Simulation summary

Crystal & Symmetry & System & Method & Result \\
\hline
HfZrTi2V2Ru2 & P-4m2 & - & GGA-PBEsol & mean atomic volume 16 Å³ per atom \\
Ge2Te & Cmcm & - & rVV10 & heat of formation 0.0 eV/atom \\
TiMo8 & I4/mmm & - & GGA-PBEsol & mean atomic volume 15 Å³ per atom \\
TaRhCoPt & Pmmm & +0.5% uniaxial deformation along [001] & SevenNet-0 (machine-learned potential) & strain energy 0.227 meV atom⁻¹; uniaxial tensile stress (negative in compression) 1.005 GPa \\
Hg2TeS & P1 & - & evGW0@r2SCAN & calculated smallest valence-to-conduction band gap at the same k-point 1.446 eV \\
Ti4TaCrGe4 & P3m1 & - & DFT-LDA & magnetic moment 0.2 μ_B/atom \\
PbTaNO2 & P4/mmm & on the lattice of BaTaNO2 & SevenNet-l3i5 (machine-learned potential) & isotropic shear modulus μ (Hill approximation) 92.06 GPa; polycrystalline Young's modulus (Hill) 233.7 GPa; elastic tensor component C11 293.0 GPa; elastic tensor component C12 91.06 GPa; elastic tensor component C13 95.69 GPa; elastic tensor component C33 377.2 GPa \\
CsRbAg2SSe & Amm2 & - & HSE & mean atomic volume 38 Å³ per atom \\